DFT results

Task: estimate the r²SCAN result for AmO3Rb2 (C2/m, no. 12).
Answer: electrons per atom (filled shells, Rb 4p) 5.9, band centre from the valence band top (filled shells, Rb 4p) -11.16 eV, electrons per atom (filled shells, Am 6d) 1.4, band centre from the valence band top (filled shells, Am 6d) -3.22 eV, electrons per atom (filled shells, Am 5f) 5.9 and band centre from the valence band top (filled shells, Am 5f) -1.32 eV

Q: What does r²SCAN give for AlPd3Ti2 (P2/m, no. 10)?
A: The electrons per atom (filled shells, Ti 3d) is 2.8, the band centre from the Fermi level (filled shells, Ti 3d) is -1.89 eV, the electrons per atom (filled shells, Pd 4d) is 9.3, the band centre from the Fermi level (filled shells, Pd 4d) is -3.95 eV, the electrons per atom (filled shells, Al 3p) is 2.4 and the band centre from the Fermi level (filled shells, Al 3p) is -3.71 eV.

Task: estimate the r2SCAN+U result for MgCoFeO4 (P4122).
Answer: electrons per atom (filled shells, Co 3d) 7.1, band centre from the valence band top (filled shells, Co 3d) -2.07 eV, electrons per atom (filled shells, Fe 3d) 5.6, band centre from the valence band top (filled shells, Fe 3d) -5.76 eV, electrons per atom (filled shells, O 2p) 5.2 and band centre from the valence band top (filled shells, O 2p) -3.08 eV